Simulation summary

## Al(N(CH3)2)(hfac) adsorbed on Al/Cu-terminated θ-CuAl2(101), hfac: hexafluoroacetylacetonate
rev-vdW-DF2 results
Bader net charge Q_ads: -1.11 e
work function change upon adsorption at one adsorbate per 1.88 nm²: 0.12 eV
maximum harmonic vibrational wavenumber of the adsorbate: 3094 cm⁻¹